With SevenNet-l3i5 (machine-learned potential), we obtain for orthorhombic Co2Mo2TiSi3 (space group Cmcm, orthorhombic) an E_form of -0.60 eV/atom.
Calculations on rhombohedral Pt3Li2SN8 (space group R-3m, rhombohedral) with DFT (r2SCAN) yield an E_form of 0.65 eV/atom.